DFT results

According to transition-state theory on HSE06-D3(BJ)//r²SCAN+rVV10 with a ωB97M-V cluster correction, the reaction O-InMe2* + glycol → O-InMe(OCH2CH2OH)* + CH4 (co-reactant's ligand exchange; following O-H* + InMe3 → O-InMe2* + CH4; the grafted In is bonded to one O and one OH of the surface) on α-cristobalite SiO2(101) with 4.9 single silanols per nm² (1.63 nm² cell) (remark: r2SCAN+rVV10 missed its lab check on barriers) has a log10 of the rate constant of crossing the barrier in s⁻¹ (from the adsorbed state, 100 °C) of -3.8, a log10 of the rate constant of crossing the barrier in s⁻¹ (from the adsorbed state, 200 °C) of -0.4, a log10 of the rate constant of crossing the barrier in s⁻¹ (from the adsorbed state, 300 °C) of 1.8 and a log10 of the rate constant of crossing the barrier in s⁻¹ (from the adsorbed state, 400 °C) of 3.3. At the r²SCAN+rVV10 level, layered hexagonal phase of AlN containing magnesium at 16.7% and titanium at 16.7% of the cation sites, constrained to stay flat (lattice-matched in plane to wurtzite (0001), biaxially strained by 0%, one SQS supercell (Al₃₂Mg₈Ti₈N₄₈)) shows an effective coordination number of Al of 3.7, a mean bond length of Al of 1.845 Å, an effective coordination number of Mg of 4.1, a mean bond length of Mg of 1.982 Å, an effective coordination number of Ti of 4.0 and a mean bond length of Ti of 1.903 Å.